Calculated properties

Ba4SnGe [C2/c, No. 15]; r²SCAN; ρλ product along the least favorable axis 211 ×10⁻¹⁶ Ω m²; current spin polarisation P 8 %
Mg6Ag5Ge [P2/m, No. 10]; r²SCAN; ρλ product along the least favorable axis 15.3 ×10⁻¹⁶ Ω m²
Ti4Ni15Cu [P4/mmm]; r²SCAN; ρλ product along the least favorable axis 71.3 ×10⁻¹⁶ Ω m²; current spin polarisation P 0.0 %
AuSbTeO6 [P-31c, No. 163]; r²SCAN; ρλ product along the least favorable axis 136 ×10⁻¹⁶ Ω m²
CrRhPt4 [Fddd, No. 70]; r²SCAN; ρλ product along the least favorable axis 12.7 ×10⁻¹⁶ Ω m²
LaScPt [P4/nmm, No. 129]; r²SCAN; ρλ product along the least favorable axis 16.2 ×10⁻¹⁶ Ω m²
Ca3Ni4Cu2 [C2/m, No. 12]; r²SCAN; ρλ product along the least favorable axis 26.1 ×10⁻¹⁶ Ω m²
Mg3NiRu2Sn3 [P-62m, No. 189]; r²SCAN; ρλ product along the least favorable axis 21.2 ×10⁻¹⁶ Ω m²
Sc (scandium) [P63/mmc, No. 194]; r²SCAN; ρλ product along the least favorable axis 28.0 ×10⁻¹⁶ Ω m²
TiV2C2 [Immm, No. 71]; r²SCAN; ρλ product along the least favorable axis 34.7 ×10⁻¹⁶ Ω m²
Pd2IrS2 [Ibam, No. 72]; r²SCAN; ρλ product along the least favorable axis 26.4 ×10⁻¹⁶ Ω m²
Y6SiAs2S3 [C2/m, No. 12]; r²SCAN; ρλ product along the least favorable axis 23.6 ×10⁻¹⁶ Ω m²